{"formula": "K3NaTe2", "sg": "Ibam", "xc": "r2SCAN+rVV10 shifted to the HSE06 gap", "refractive index na at 589 nm": 2.14, "refractive index nb at 589 nm": 2.16, "real part of the refractive index for E ∥ c at 589 nm": 2.14}
{"formula": "3R-NbS2", "sg": "R3m", "xc": "r2SCAN+rVV10 shifted to the HSE06 gap", "real part of the refractive index at 589 nm with the electric field perpendicular to c": 3.05, "real part of the refractive index for E ∥ c at 589 nm": 2.42}
{"formula": "monoclinic Sn2GeF8", "sg": "C2/m, #12", "xc": "r2SCAN+rVV10 shifted to the HSE06 gap", "index of refraction at 589 nm for light polarized 29° from the c-axis": 1.66, "refractive index nb at 589 nm": 1.72, "index of refraction at 589 nm along a principal axis tilted 13° from a": 1.73}
{"formula": "tetragonal NaNdCu2F8", "sg": "I422, #97", "xc": "r2SCAN shifted to the HSE06 gap", "real part of the refractive index at 589 nm with the electric field perpendicular to c": 1.49, "real part of the refractive index for E ∥ c at 589 nm": 1.51}
{"formula": "orthorhombic CuGeF5", "sg": "Immm, #71", "xc": "r2SCAN shifted to the HSE06 gap", "refractive index na at 589 nm": 1.32, "refractive index nb at 589 nm": 1.35, "real part of the refractive index for E ∥ c at 589 nm": 1.86}
{"formula": "monoclinic TlAuI3", "sg": "C2/m, #12", "xc": "r2SCAN+rVV10 shifted to the HSE06 gap", "refractive index nb at 589 nm": 2.08, "index of refraction at 589 nm for light polarized 6° from the c-axis": 2.19, "refractive index at 589 nm nearly normal to the bc plane": 2.58}
{"formula": "Fe4Te3Se", "sg": "P1", "xc": "r2SCAN+rVV10 shifted to the HSE06 gap", "refractive index at 589 nm in a direction 6° from the b axis": 3.23, "index of refraction at 589 nm for light polarized 5° from the c-axis": 4.18, "refractive index along a* (λ = 589 nm)": 4.57}
{"formula": "V2WO8", "sg": "Cm", "xc": "r2SCAN shifted to the HSE06 gap", "index of refraction at 589 nm for light polarized 12° from the c-axis": 2.32, "refractive index nb at 589 nm": 2.38, "index of refraction at 589 nm along a principal axis tilted 12° from a": 2.49}
{"formula": "monoclinic bismuth disulfide (BiS2)", "sg": "P21, #4", "xc": "r2SCAN+rVV10 shifted to the HSE06 gap", "refractive index nb at 589 nm": 3.99, "refractive index along c* at a wavelength of 589 nm": 4.19, "refractive index na at 589 nm": 4.45}
{"formula": "triclinic CrVO3", "sg": "P1, #1", "xc": "r2SCAN+U shifted to the HSE06 gap", "refractive index at 589 nm in a direction 33° from the b axis": 2.43, "index of refraction at 589 nm for light polarized 46° from the c-axis": 2.50, "index of refraction at 589 nm along a principal axis tilted 22° from a": 2.53}
{"formula": "K3NdPm2Te6", "sg": "C2/m", "xc": "r2SCAN+rVV10 shifted to the HSE06 gap", "refractive index along c* at a wavelength of 589 nm": 2.62, "refractive index nb at 589 nm": 2.97, "refractive index na at 589 nm": 2.97}
{"formula": "tetragonal Ba2PtO4", "sg": "I41/acd, #142", "xc": "r2SCAN shifted to the HSE06 gap", "real part of the refractive index at 589 nm with the electric field perpendicular to c": 4.03, "real part of the refractive index for E ∥ c at 589 nm": 2.48}